Calculations on neutral Ge_Si in ordered Sn0.25Ge0.25Si0.5O2 (P-4, #81) (24-atom cell, from the pure elements) with HSE06 yield an energy of formation of 3.71 eV.

With r2SCAN, we obtain for Sc_Nb in Ta2NbMo5 (I4/mmm, #139) (1 in 4) a length of lattice vector a of 4.531 Å, a c of 12.80 Å, a mean dopant–neighbour distance over the 8 closest atoms of 2.789 Å and a change in cell volume per atom of 0.248 %.

Calculations on the (110) facet of Ca2YAg (P4mm, #99) (12.9 Å film) with optB88-vdW (remark: doubtful: it includes the strain energy of another functional's geometry) yield a γ_surf of 0.70 J/m².

Calculations on Co_Zn (site 2 of 3) in zinc orthosilicate-V (Imma, #74) (1 in 8) with optB88-vdW yield a net magnetic moment of the simulation cell (spin only) of 3 μ_B and a maximum spin magnetic moment on a single atom of 2.588 μ_B.

With LDA, we obtain for Cd_Tl in BaTl2S2 (R-3m, #166) (1 in 14) (remark: doubtful: it includes the strain energy of another functional's geometry) a substitution energy of 0.78 eV.

Calculations on VMo2C2 (R-3m, #166) with PET-OMat-S (machine-learned potential) yield a frequency of the lowest Γ-point optical mode (negative values denote imaginary frequencies) of 107.5 cm-1.

With r2SCAN, we obtain for neutral Mg_Ag (8-fold site) in Mg2Sc3Ag3 (P-1, #2) (32-atom cell) an average outward displacement of the defect's nearest neighbors of 0.095 Å and a largest atomic shift in the host crystal of 0.162 Å.

With LDA, we obtain for ZrPd14Bi (P4/mmm, #123) an average DOS within approximately ±0.4 eV of the Fermi level of 1.057 states/eV per atom.

Calculations on a neutral V vacancy in VPd2Zn (P4/mmm) (32-atom cell, from the pure elements) with PBEsol yield an energy of formation of 2.25 eV.

Calculations on neutral Ti_Ga in Ti5InGa2 (I4/mcm, #140) (32-atom cell) with optPBE-vdW yield an average DOS within approximately ±0.4 eV of the Fermi level of 1.254 states/eV per atom.

With GAM, we obtain for neutral Zn_i in BaZnGa (Pnma, #62) (24-atom cell) an average DOS within approximately ±0.4 eV of the Fermi level of 0.553 states/eV per atom.

With PBEsol, we obtain for ordered Mn3Al0.25Ga0.75 (Im-3m, #229) a total magnetic moment per atom of 1.09 μB per atom.

Calculations on the (100) facet of InAl2P2Sb (I-4m2, #119) (4.1 Å film) with sX-LDA yield a calculated minimum direct band gap of 1.716 eV.

With rev-vdW-DF2, we obtain for Cu_Mg (12-fold site) in Mg6ZnIn2 (P-62m, #189) (1 in 18) (remark: doubtful: it includes the strain energy of another functional's geometry) a substitution energy of 0.42 eV.

Calculations on Sc2AgGa2 (C2/m, #12) with PBEsol yield a V/N of 18.7 Å^3/atom.

Calculations on the (010) facet of lithium platinate (Li2PtO3) (C2/m, #12) (9.0 Å film) with PBEsol yield a work function φ of 5.24 eV.